Computed values

Calculations on Pt10CuNi [P2/m, no. 10] with optB86b-vdW (remark: doubtful: it includes the strain energy of another functional's geometry) yield an E_f of 0.01 eV atom⁻¹.
Calculations on Al6Sn5 [R-3c] with r²SCAN yield a reciprocal of the direction-averaged inverse hole effective mass of 0.097 mₑ, a modulus of rigidity (Hill average) of 36.72 GPa, a Hill-averaged Young's modulus of 90.34 GPa, a c11 of 102.5 GPa and a c12 of 27.84 GPa.
Calculations on Ba2CaB2O6 [R-3m, no. 166] with GGA-PBEsol yield a lowest zone-centre optic mode frequency (negative when imaginary) of 53.09 cm-1.
Calculations on La2Li3AlGe4 [P-4m2, no. 115] with PET-OMat-S (machine-learned potential) yield a volume per atom of 19.6 Å³/atom.
With MACE-MPA-0 (machine-learned potential), we obtain for Ca2RuAuO6 [R3, no. 146] a lowest zone-centre optic mode frequency (negative when imaginary) of 75.68 cm-1.
With HSE06+D3(BJ), we obtain for Y2SeO5 [Aem2, no. 39] a computed band gap E_g of 4.57 eV.
Calculations on Co6Ag [C2/m] (on the lattice of Co6Cu) with r²SCAN yield a computed band gap E_g of 0.00 eV.
Calculations on Ca3Cu2O5 [Immm, no. 71] (biaxially strained by -0.5% in the (010) plane) with LDA yield a near-Fermi-level density of states (DOS, window half-width ≈ 0.2 eV) of 0.226 states/eV per atom.